HSE06//r2SCAN+rVV10 run on bromine-modified amorphous HfO2 (bare starting surface, 2.5 substitutions/nm², each replacing one O with 2 Br), removal of one surface atom as HfBr4(g), 1.20 nm² cell (remark: not checked against measurements; a rebuilt layer, which a real surface needn't reach; an upper bound; one patch of a glass that a learned potential made) finished: ΔE_removal at the most favorable site found, with any ligands drawn from the surface = 4.71 eV
LAK on r2SCAN geometries run on melt-quenched amorphous InGaZnO4 (quench rate 3 K/ps), In atom (neighbours O at 2.12, 2.12, 2.13, 2.19, 2.49 and 2.52 Å; nearest metal Zn at 3.00 Å; 4.62 Å from the defect) at an O vacancy (charge +1; the missing O was bonded to 2 In and 1 Ga; nearest metals In at 2.0 Å, Ga at 2.0 Å, In at 2.1 Å, Ga at 3.3 Å and Zn at 3.5 Å) (remark: a learned potential made the glass; it may ionize in a larger cell; this form is never the stable one in HSE06) finished: s-projected atomic spin population (PAW sphere) = 0.003 electrons, atomic p spin population (PAW sphere) = 0.001 electrons, on-site d spin population (PAW sphere) = 0.001 electrons